DFT results

## amorphous Ga-Zn oxide (Ga:Zn = 1:5), Ga atom (bonded to 4 O; 3.30 Å from the defect) at interstitial H (charge -1; as a hydroxyl; nearest metals Zn at 2.4 Å, Zn at 2.5 Å, Zn at 2.5 Å, Zn at 2.8 Å and Zn at 3.1 Å)
DFT (r2SCAN) results
remark: not checked against measurements; a learned potential made the glass; it may ionize in a larger cell; metals trap two of the electrons, and in HSE06 such forms are almost never as stable as charge +1; without the cell's charged background, about 0.2 eV higher per unit of positive charge; with the core hole its sign may differ
initial-state Ga 1s core-level binding energy shift relative to the Ga average in the defect-free film: -0.09 eV
initial-state contribution to the Ga 1s binding energy shift, referenced to the same atom with no defect present: 0.02 eV

## amorphous In-Ga-Zn oxide (In:Ga:Zn = 1:2:1), Ga atom (bonded to 5 O; 3.37 Å from the defect) at an O vacancy with one H 3.9 Å away (charge -1; as H on metal; the missing O was bonded to 2 Ga and 1 Zn; the metals nearest to the vacant site are Ga at 1.3 Å, Ga at 2.1 Å, In at 2.1 Å, Ga at 3.3 Å and Ga at 3.4 Å)
DFT (r2SCAN) results
remark: not checked against measurements; a learned potential made the glass; metals trap two of the electrons, and in HSE06 such forms are almost never as stable as charge +1; without the cell's charged background, about 0.2 eV higher per unit of positive charge; with the core hole its sign may differ
initial-state Ga 1s core-level binding energy shift relative to the Ga average in the defect-free film: -0.51 eV
initial-state contribution to the Ga 1s binding energy shift, referenced to the same atom with no defect present: -0.03 eV

## amorphous ternary oxide containing gallium and zinc in a mole ratio of 1 to 1, Ga atom (bonded to 4 O; 3.86 Å from the defect) at an O vacancy (charge +2; the missing O was bonded to 1 Ga and 3 Zn; nearest metals Ga at 2.1 Å, Zn at 2.7 Å, Zn at 2.8 Å, Zn at 2.9 Å and Ga at 3.2 Å)
DFT (r2SCAN) results
remark: not checked against measurements; a learned potential made the glass; includes a lasting rearrangement of the glass; without the cell's charged background, about 0.2 eV higher per unit of positive charge; with the core hole its sign may differ
initial-state Ga 1s core-level binding energy shift relative to the Ga average in the defect-free film: 0.36 eV
initial-state contribution to the Ga 1s binding energy shift, referenced to the same atom with no defect present: -0.06 eV

## a-In–Ga–Zn–O with cation ratio In:Ga:Zn = 1:4:1, Ga atom (bonded to 4 O; 3.73 Å from the defect) at an O vacancy (charge +2; the missing O was bonded to 1 In, 2 Ga and 1 Zn; nearest metals Ga at 1.9 Å, Zn at 2.2 Å, In at 2.3 Å, Ga at 2.4 Å and Ga at 3.5 Å)
DFT (r2SCAN) results
remark: not checked against measurements; a learned potential made the glass; includes a lasting rearrangement of the glass; without the cell's charged background, about 0.2 eV higher per unit of positive charge; with the core hole its sign may differ
initial-state Ga 1s core-level binding energy shift relative to the Ga average in the defect-free film: 0.67 eV
initial-state contribution to the Ga 1s binding energy shift, referenced to the same atom with no defect present: 0.12 eV

## amorphous ternary oxide containing indium and gallium in a mole ratio of 1 to 5, Ga atom (bonded to 5 O; 2.47 Å from the defect) at interstitial H (charge +1; as a hydroxyl; nearest metals Ga at 2.3 Å, Ga at 2.5 Å, Ga at 2.5 Å, Ga at 2.7 Å and Ga at 3.2 Å)
DFT (r2SCAN) results
remark: not checked against measurements; a learned potential made the glass; without the cell's charged background, about 0.2 eV higher per unit of positive charge; with the core hole its sign may differ
initial-state Ga 1s core-level binding energy shift relative to the Ga average in the defect-free film: -0.12 eV
initial-state contribution to the Ga 1s binding energy shift, referenced to the same atom with no defect present: 0.20 eV

## amorphous ternary oxide containing gallium and zinc in a mole ratio of 2 to 1, Ga atom (bonded to 4 O; 2.91 Å from the defect) at interstitial H (charge -1; as H on metal; nearest metals Ga at 1.6 Å, Zn at 1.8 Å, Ga at 2.9 Å, Ga at 3.2 Å and Zn at 3.2 Å)
DFT (r2SCAN) results
remark: not checked against measurements; a learned potential made the glass; usually not the lowest form at this charge; without the cell's charged background, about 0.2 eV higher per unit of positive charge; with the core hole its sign may differ
initial-state Ga 1s core-level binding energy shift relative to the Ga average in the defect-free film: -0.26 eV
initial-state contribution to the Ga 1s binding energy shift, referenced to the same atom with no defect present: -0.30 eV

## amorphous ternary oxide containing gallium and zinc in a mole ratio of 5 to 1, Ga atom (bonded to 4 O; 3.08 Å from the defect) at an O vacancy (charge 0; the missing O was bonded to 3 Ga; nearest metals Ga at 1.2 Å, Ga at 1.7 Å, Ga at 2.6 Å, Ga at 3.1 Å and Ga at 3.1 Å)
DFT (r2SCAN) results
remark: not checked against measurements; a learned potential made the glass; includes a lasting rearrangement of the glass; with the core hole its sign may differ
initial-state Ga 1s core-level binding energy shift relative to the Ga average in the defect-free film: -0.04 eV
initial-state contribution to the Ga 1s binding energy shift, referenced to the same atom with no defect present: 0.00 eV

## amorphous ternary oxide containing indium and gallium in a mole ratio of 1 to 2, Ga atom (bonded to 5 O; 2.69 Å from the defect) at an O vacancy (charge +2; the missing O was bonded to 2 Ga; nearest metals Ga at 2.2 Å, Ga at 2.7 Å, Ga at 2.9 Å, In at 3.4 Å and In at 3.5 Å)
DFT (r2SCAN) results
remark: not checked against measurements; a learned potential made the glass; without the cell's charged background, about 0.2 eV higher per unit of positive charge; with the core hole its sign may differ
initial-state Ga 1s core-level binding energy shift relative to the Ga average in the defect-free film: 0.07 eV
initial-state contribution to the Ga 1s binding energy shift, referenced to the same atom with no defect present: 0.16 eV

## InGaZnO4 in the amorphous phase, Ga atom (bonded to 5 O; 3.47 Å from the defect) at interstitial H (charge -1; as H on metal; nearest metals Zn at 1.6 Å, In at 1.9 Å, Zn at 2.5 Å, Ga at 3.5 Å and Ga at 3.5 Å)
DFT (r2SCAN) results
remark: not checked against measurements; a learned potential made the glass; usually not the lowest form at this charge; without the cell's charged background, about 0.2 eV higher per unit of positive charge; with the core hole its sign may differ
initial-state Ga 1s core-level binding energy shift relative to the Ga average in the defect-free film: -0.31 eV
initial-state contribution to the Ga 1s binding energy shift, referenced to the same atom with no defect present: -0.43 eV

## a-In–Ga–Zn–O with cation ratio In:Ga:Zn = 2:3:1, Ga atom (bonded to 4 O; 3.83 Å from the defect) at interstitial H (charge -1; as H on metal; nearest metals Ga at 1.9 Å, In at 1.9 Å, Ga at 3.0 Å, Ga at 3.2 Å and Ga at 3.3 Å)
DFT (r2SCAN) results
remark: not checked against measurements; a learned potential made the glass; usually not the lowest form at this charge; without the cell's charged background, about 0.2 eV higher per unit of positive charge; with the core hole its sign may differ
initial-state Ga 1s core-level binding energy shift relative to the Ga average in the defect-free film: -0.12 eV
initial-state contribution to the Ga 1s binding energy shift, referenced to the same atom with no defect present: -0.06 eV

## amorphous ternary oxide containing indium and gallium in a mole ratio of 1 to 1, Ga atom (bonded to 4 O; 3.64 Å from the defect) at an O vacancy holding one H (charge +1; as H on metal; the missing O was bonded to 1 In and 2 Ga; nearest metals Ga at 1.9 Å, In at 2.2 Å, Ga at 2.4 Å, Ga at 2.9 Å and Ga at 3.5 Å)
DFT (r2SCAN) results
remark: not checked against measurements; a learned potential made the glass; without the cell's charged background, about 0.2 eV higher per unit of positive charge; with the core hole its sign may differ
initial-state Ga 1s core-level binding energy shift relative to the Ga average in the defect-free film: -0.43 eV
initial-state contribution to the Ga 1s binding energy shift, referenced to the same atom with no defect present: 0.06 eV

## a-In–Ga–Zn–O with cation ratio In:Ga:Zn = 1:3:6, Ga atom (bonded to 4 O; 3.54 Å from the defect) at an O vacancy holding one H (charge -1; as H on metal; the missing O was bonded to 4 Zn; nearest metals Zn at 1.6 Å, Zn at 1.8 Å, Zn at 1.8 Å, Zn at 2.3 Å and Zn at 3.1 Å)
DFT (r2SCAN) results
remark: not checked against measurements; a learned potential made the glass; metals trap two of the electrons, and in HSE06 such forms are almost never as stable as charge +1; without the cell's charged background, about 0.2 eV higher per unit of positive charge; with the core hole its sign may differ
initial-state Ga 1s core-level binding energy shift relative to the Ga average in the defect-free film: 0.07 eV
initial-state contribution to the Ga 1s binding energy shift, referenced to the same atom with no defect present: -0.05 eV

## a-In–Ga–Zn–O with cation ratio In:Ga:Zn = 2:1:1, Ga atom (bonded to 5 O and 1 H; to 5 O without the defect; 1.89 Å from the defect) at interstitial H (charge -1; as H on metal; nearest metals In at 1.8 Å, Ga at 1.9 Å, Ga at 2.7 Å, Ga at 3.2 Å and In at 3.2 Å)
DFT (r2SCAN) results
remark: not checked against measurements; a learned potential made the glass; the structure isn't a minimum in HSE06; usually not the lowest form at this charge; includes a lasting rearrangement of the glass; without the cell's charged background, about 0.2 eV higher per unit of positive charge; with the core hole its sign may differ
initial-state Ga 1s core-level binding energy shift relative to the Ga average in the defect-free film: 0.26 eV
initial-state contribution to the Ga 1s binding energy shift, referenced to the same atom with no defect present: 0.17 eV

## Ga2O3 in the amorphous phase, Ga atom (bonded to 5 O; 2.53 Å from the defect) at interstitial H (charge -1; as a hydroxyl; nearest metals Ga at 2.4 Å, Ga at 2.5 Å, Ga at 2.7 Å, Ga at 3.3 Å and Ga at 3.3 Å)
DFT (r2SCAN) results
remark: not checked against measurements; a learned potential made the glass; metals trap two of the electrons; includes a lasting rearrangement of the glass; without the cell's charged background, about 0.2 eV higher per unit of positive charge; with the core hole its sign may differ
initial-state Ga 1s core-level binding energy shift relative to the Ga average in the defect-free film: -0.06 eV
initial-state contribution to the Ga 1s binding energy shift, referenced to the same atom with no defect present: -0.16 eV

## amorphous ternary oxide containing gallium and zinc in a mole ratio of 1 to 2, Ga atom (bonded to 4 O; 3.84 Å from the defect) at an O vacancy with one H 2.8 Å away (charge -1; as H on metal; the missing O was bonded to 3 Ga; the metals nearest to the vacant site are Ga at 1.5 Å, Ga at 1.6 Å, Ga at 2.5 Å, Zn at 3.3 Å and Zn at 3.7 Å)
DFT (r2SCAN) results
remark: not checked against measurements; a learned potential made the glass; metals trap two of the electrons, and in HSE06 such forms are almost never as stable as charge +1; without the cell's charged background, about 0.2 eV higher per unit of positive charge; with the core hole its sign may differ
initial-state Ga 1s core-level binding energy shift relative to the Ga average in the defect-free film: 0.03 eV
initial-state contribution to the Ga 1s binding energy shift, referenced to the same atom with no defect present: 0.07 eV

## amorphous In-Ga oxide (In:Ga = 2:1), Ga atom (bonded to 4 O; 3.93 Å from the defect) at an O vacancy (charge +2; the missing O was bonded to 3 In and 1 Ga; nearest metals Ga at 1.8 Å, In at 2.1 Å, In at 2.1 Å, In at 2.6 Å and Ga at 3.8 Å)
DFT (r2SCAN) results
remark: not checked against measurements; a learned potential made the glass; includes a lasting rearrangement of the glass; without the cell's charged background, about 0.2 eV higher per unit of positive charge; with the core hole its sign may differ
initial-state Ga 1s core-level binding energy shift relative to the Ga average in the defect-free film: 0.34 eV
initial-state contribution to the Ga 1s binding energy shift, referenced to the same atom with no defect present: -0.09 eV

## a-In–Ga–Zn–O with cation ratio In:Ga:Zn = 1:3:2, Ga atom (neighbours O at 1.83, 1.86 and 1.96 Å; H at 1.56 Å; nearest metal Ga at 2.90 Å; 1.56 Å from the defect) at an O vacancy holding two H (charge +2; as one H on metal and a hydroxyl; the missing O was bonded to 2 Ga and 2 Zn; nearest metals Zn at 1.5 Å, Ga at 1.9 Å, Zn at 2.2 Å, Ga at 2.3 Å and Ga at 3.3 Å)
DFT (r2SCAN) results
remark: not checked against measurements; a learned potential made the glass; without the cell's charged background, about 0.2 eV higher per unit of positive charge; with the core hole its sign may differ
initial-state Ga 1s core-level binding energy shift relative to the Ga average in the defect-free film: 0.68 eV
initial-state contribution to the Ga 1s binding energy shift, referenced to the same atom with no defect present: 0.46 eV

## a-In–Ga–Zn–O with cation ratio In:Ga:Zn = 1:1:2, Ga atom (neighbours O at 1.87, 1.94, 1.95, 1.96 and 2.06 Å; nearest metal Ga at 2.77 Å), defect-free, quenched sample 8
DFT (r2SCAN) results
remark: not checked against measurements; a learned potential made the glass
initial-state Ga 1s core-level binding energy shift relative to the Ga average in the defect-free film: 0.04 eV